First-principles data

Task: estimate the PET-OMAD-S (machine-learned potential) result for the Zr6Ga2Al (10-10) surface [#189] (13.0 Å slab).
Answer: surface energy 1.7 J/m2